Simulation summary

Task: estimate the G₀W₀@HSE06 with spin-orbit coupling result for In2SbAs in P-4m2 (start: HSE06).
Answer: margin of the class by G0W0 0.09 eV and inversion energy by G0W0 (negative if inverted) 0.09 eV

Task: estimate the G₀W₀@HSE06 with spin-orbit coupling result for AgCuZnSnTe4 in I-4 (start: HSE06).
Answer: margin of the class by G0W0 0.29 eV and inversion energy by G0W0 (negative if inverted) 0.29 eV